formula, case, method, Mo–N interatomic distance [Å]
gaseous Mo(NCMe)⁺, "sextet, rearranged, cation of: (acetonitrile)molybdenum", ωB97X-D3(BJ), 2.129